compound; space group; system; method; remark; result
cubic BaInBi4; F-43m, No. 216; Mg-on-In substitution (Mg_In), 1-in-4 replacement; rev-vdW-DF2; doubtful: it includes the strain energy of another functional's geometry; substitution energy 0.35 eV
triclinic Hf3ZrS2Se6; P1, No. 1; neutral Hf vacancy (V_Hf) (next to 2 S and 4 Se), 36-atom host supercell, chemical potentials taken from the elemental phases; r2SCAN+D3(BJ); -; formation energy 7.90 eV
orthorhombic Au3SnBiSb; Cmcm, No. 63; -; r2SCAN; doubtful: the cell and its end members may not have kept one structure; energy of mixing from Au3SnSb2 and Au3SnBi2 in the I4/mmm structure 5.523 meV/atom
orthorhombic ordered MgS0.25Se0.75; Pmn21, No. 31; P-on-S substitution (P_S), 1-in-4 replacement; BEEF-vdW; -; "net spin moment of the cell 1 μB; largest spin moment on one atom 0.300 μB"